Calculated properties

We ran r2SCAN meta-GGA on GeC (No. 166) ((0001) biaxial strain, ε = -1.5%) and found that its lowest zone-center optical phonon frequency (negative if imaginary) is 142.2 1/cm, its average κ_L at 300 K is 170.2 W/m-K, its lattice thermal conductivity κ_⊥ (normal to c) at 300 K is 182.9 W/m-K, its lattice thermal conductivity parallel to c (300 K) is 144.7 W/m-K and its κ_l,avg (300 K, no isotope scattering) is 271.2 W/m-K.

We ran PET-OMat-S (machine-learned potential) on Na4H2O2BrCl (No. 6) (uniaxial [010] strain of -3%, laterally clamped) and found that its lowest zone-center optical phonon frequency (negative if imaginary) is 69.30 1/cm.

We ran PET-MAD-S 1.6 (machine-learned potential) on Ag3AuSe2 (No. 155) and found that its lowest zone-center optical phonon frequency (negative if imaginary) is 49.60 1/cm.

We ran HSE06 hybrid DFT on HfNiBi (No. 216) ((110) biaxial strain, ε = +1.5%) and found that its lowest zone-center optical phonon frequency (negative if imaginary) is 127.9 1/cm.

When SrLa2 (No. 139) is calculated with DFT (PBEsol), the lowest zone-center optical phonon frequency (negative if imaginary) is 63.25 1/cm, the phonon-limited basal-plane resistivity at 300 K is 66.37 μΩ·cm, the phonon-limited resistivity along the c axis at 300 K is 237.2 μΩ·cm, the electron-phonon coupling constant λ is 0.674 and the mean free path of electrons at 300 K is 2.365 nm.

We ran HSE06 hybrid DFT on BaPt2Zn2 (I4/mmm) (at 2 GPa) and found that its lowest zone-center optical phonon frequency (negative if imaginary) is 63.74 1/cm.

When In2SnGeSe4 (No. 10) is calculated with r2SCAN meta-GGA, the lowest zone-center optical phonon frequency (negative if imaginary) is 14.69 1/cm.

We ran MACE-MPA-0 (machine-learned potential) on IrPt4 (I4/m) (+2% uniaxial strain along [110], other dimensions held) and found that its lowest zone-center optical phonon frequency (negative if imaginary) is 78.90 1/cm.

When HfNbN2 (Pmma) is calculated with PET-OMat-S (machine-learned potential), the lowest zone-center optical phonon frequency (negative if imaginary) is 128.6 1/cm.

When CMn2 (No. 164) is calculated with MACE-MPA-0 (machine-learned potential), the lowest zone-center optical phonon frequency (negative if imaginary) is 176.2 1/cm.

When Ga2SeS (R3m) (+0.5% uniaxial strain along [1-100]) is calculated with HSE06+D3(BJ), the lowest zone-center optical phonon frequency (negative if imaginary) is 24.63 1/cm.

When Cu3Sn (P63/mmc) (+1.5% shear strain between [1-100] and [11-20]) is calculated with DFT (PBEsol), the lowest zone-center optical phonon frequency (negative if imaginary) is 84.96 1/cm.

When 4H-Ge (No. 194) (+3.6% (11-20) biaxial strain, out-of-plane dimension fixed) is calculated with DFT (PBEsol), the lowest zone-center optical phonon frequency (negative if imaginary) is 47.80 1/cm.

When rhombohedral BiAlO3 is calculated with DFT (PBEsol), the lowest zone-center optical phonon frequency (negative if imaginary) is 81.43 1/cm, the mean clamped-ion dielectric constant is 6.205, the mean long-wavelength refractive index is 2.491 and the Δn (n_e − n_o) is -0.062.

When Ba6S5Te (No. 12) is calculated with SevenNet-0 (machine-learned potential), the lowest zone-center optical phonon frequency (negative if imaginary) is 50.65 1/cm.

When Al3B2N5 (No. 160) is calculated with DFT (PBEsol), the lowest zone-center optical phonon frequency (negative if imaginary) is 130.9 1/cm.

When TiRuFeGe (No. 216) (uniaxial [001] strain of +3%, laterally clamped) is calculated with r2SCAN meta-GGA, the lowest zone-center optical phonon frequency (negative if imaginary) is 203.1 1/cm.

When RhCuTe4 (No. 10) is calculated with SevenNet-l3i5 (machine-learned potential), the lowest zone-center optical phonon frequency (negative if imaginary) is 34.68 1/cm.

When In4Te3 (R-3m) is calculated with DFT (PBEsol), the lowest zone-center optical phonon frequency (negative if imaginary) is 47.44 1/cm.

When AgAlSO5 (No. 15) is calculated with r2SCAN meta-GGA, the lowest zone-center optical phonon frequency (negative if imaginary) is 26.29 1/cm, the mean clamped-ion dielectric constant is 3.149 and the mean long-wavelength refractive index is 1.775.

When ZrNi2Si2 (I4/mmm) (at 10 GPa) is calculated with SevenNet-0 (machine-learned potential), the lowest zone-center optical phonon frequency (negative if imaginary) is 129.1 1/cm.

When Ba3Y (P-6m2) is calculated with HISS, the lowest zone-center optical phonon frequency (negative if imaginary) is 18.86 1/cm.

We ran DFT (PBEsol) on MoSi2-type Ti2Pd (+1.5% (110) biaxial strain, out-of-plane dimension fixed) and found that its lowest zone-center optical phonon frequency (negative if imaginary) is 143.4 1/cm.

We ran DFT (PBEsol) on MgPb2SnS4 (P2/m) (+1.2% uniaxial strain along [100]) and found that its lowest zone-center optical phonon frequency (negative if imaginary) is 43.24 1/cm.